First-principles data

| crystal | case | method | remark | bond distance R(Cl–Si) [Å] | H···acceptor distance of the hydrogen bond accepted from O [Å] | vertical distance above the highest heavy atom of the adsorbate-free surface [Å] |
|---|---|---|---|---|---|---|
| α-cristobalite SiO2(101) surface with 4.9 single silanol groups per nm² | Cl atom (in Cl2Si; bonded to Si; accepting an H bond from O; one of 2 alike) of the adsorbed product of the step O-H* + O-SiCl3* → (O)2SiCl2* + HCl (earlier: SiCl4 binds at O-H and loses Cl as HCl), coverage 0.61 per nm² | r²SCAN+rVV10 | the product may have lower forms | 2.04 | 2.39 | 2.0 |